DFT results

Crystal  Symmetry  Case  Functional  Theoretical widest gap near the Fermi level [eV]  Theoretical gap between filled and empty levels [eV]
ordered InSe0.5S0.5  R3m  tellurium atom occupying a selenium lattice site, site fraction 1/7  HSE06@PBE  1.038  1.038